According to r2SCAN, Hf2TiC2 (R-3m) has an E$_f$ of -0.88 eV/atom.

According to HSE06, cubic Ta$_3$NbNi$_4$Ga$_4$ (P$\bar{4}$3m) has an E$_f$ of -0.40 eV/atom.

At the LDA level, monoclinic Zr$_2$N$_2$O (C2/m) (remark: doubtful: it includes the strain energy of another functional's geometry) shows an E$_f$ of -2.46 eV/atom.

According to LDA, orthorhombic CaScZn$_4$ (Pmmm) has an E$_f$ of -0.31 eV/atom.

At the r2SCAN level, InGa2As3 (Cmc21) shows an E$_f$ of -0.41 eV/atom.

According to PBEsol, tetragonal RhCu$_2$In (I$\bar{4}$m2) has an E$_f$ of -0.12 eV/atom.

According to optB88-vdW, Li2PbSSe2 (Cmc21) has an E$_f$ of -0.80 eV/atom.

At the SevenNet-0 (machine-learned potential) level, rhombohedral MgHgO$_2$ (R$\bar{3}$m) shows an E$_f$ of -1.51 eV/atom.

According to PET-OMAD-S (machine-learned potential), monoclinic Zn$_6$S$_5$Se (C2/m) has an E$_f$ of -0.53 eV/atom.

At the r2SCAN level, trigonal Mn$_2$FeHf$_3$Sb$_6$ (P$\bar{3}$1m) shows an E$_f$ of -0.37 eV/atom.

According to HSE06, Al1 As1 Hg1 Se1 Te3 (P1) has an E$_f$ of -0.27 eV/atom.

According to r²SCAN+rVV10, orthorhombic CaSe$_3$ (Cmcm) has an E$_f$ of -0.96 eV/atom.

At the MS-PBEl level, tetragonal PdAuAgCu (P4mm) shows an E$_f$ of -0.09 eV/atom.

At the vdW-DF3-opt1 level, hexagonal Ba$_3$As$_2$Bi (P$\bar{6}$2m) shows an E$_f$ of -1.05 eV/atom.

At the HSE06 level, rhombohedral BaSrBiBr (R$\bar{3}$m) shows an E$_f$ of -1.61 eV/atom.

According to r²SCAN+rVV10, rhombohedral Pb$_3$Sn$_2$Se$_4$Te (R3m) has an E$_f$ of -0.53 eV/atom.

At the LAK level, tetragonal MgTa$_2$Zr (P4mm) shows an E$_f$ of 0.17 eV/atom.

At the AM05 level, orthorhombic V$_2$TiMoSi$_4$ (Pmm2) shows an E$_f$ of -0.45 eV/atom.

At the PBEsol level, YSc4InN6 (P-3m1) shows an E$_f$ of -1.65 eV/atom.

At the HSE06 level, CdHg3SSe3 (Pm) shows an E$_f$ of -0.39 eV/atom.

At the HSE06 level, tetragonal CaPtZn$_2$ (P4/mmm) shows an E$_f$ of -0.36 eV/atom.

According to LDA, monoclinic ZrO$_2$ (C2/m) (remark: doubtful: it includes the strain energy of another functional's geometry) has an E$_f$ of -3.75 eV/atom. Experiment gives ZrO2 (monoclinic, P21/c) a formation enthalpy of -261.5 kcal/mol (298 K).

According to MACE-MPA-0 (machine-learned potential), PbCdSe2 (R3m) has an E$_f$ of -0.51 eV/atom.

According to HSE06, cubic MgLu$_3$N (Pm$\bar{3}$m) (remark: doubtful: it includes the strain energy of another functional's geometry) has an E$_f$ of -0.77 eV/atom.

According to r2SCAN, monoclinic Sr$_2$SnS$_3$ (C2/c) has an E$_f$ of -1.79 eV/atom.

According to AM05, tetragonal Li$_4$Co (I4/m) (remark: doubtful: it includes the strain energy of another functional's geometry) has an E$_f$ of 0.27 eV/atom.

At the r²SCAN+rVV10 level, monoclinic WPt$_2$Se$_4$Te$_2$ (C2/m) shows an E$_f$ of -0.19 eV/atom.

According to r2SCAN, trigonal Pd$_2$AgS$_3$ (P$\bar{3}$m1) has an E$_f$ of -0.34 eV/atom.

At the PBEsol level, rhombohedral LaPdAs$_2$ (R$\bar{3}$m) shows an E$_f$ of -0.85 eV/atom.

According to MS2, cubic Hf$_3$Rh (Fm$\bar{3}$m) has an E$_f$ of -0.20 eV/atom.

According to AM05, Cs2Na2ZrS3Se (P1) has an E$_f$ of -1.29 eV/atom.

According to HSE06, monoclinic Ca$_3$V$_2$O$_8$ (C2/m) has an E$_f$ of -2.92 eV/atom. When Ca3V2O8 (R3c) is measured, the formation enthalpy is -3777.9 kJ/mol (298 K).